DFT results

compound; space group; theory; result
Y₂Sc₂CBi₂; #139; r²SCAN; "C11 154 GPa; C12 42.9 GPa; C13 31.7 GPa; C33 154 GPa; C44 23.1 GPa; C66 72.5 GPa"
Na₄SrGe₂Se₆; #5; r²SCAN+rVV10; "magnitude of the Ge quadrupole coupling constant 25.4 MHz; highest Ge NQR frequency 4.23 MHz"
intermetallic Sc₂Ga₃; #43; r²SCAN; "average Bader charge of Sc 1.45 e; average Bader charge of Ga -0.97 e"
lanthanum copper gallium germanide (La₃CuGa₃Ge₂); #189; r²SCAN; "5d-projected local density of states at the Fermi level per eV per lanthanum atom 0.66; 4f-projected local density of states at the Fermi level per eV per lanthanum atom 0.077; 3d-projected local density of states at the Fermi level per eV per copper atom 0.19; 4s-projected local density of states at the Fermi level per eV per gallium atom 0.065; 4p-projected local density of states at the Fermi level per eV per gallium atom 0.25; 4s-projected local density of states at the Fermi level per eV per germanium atom 0.016"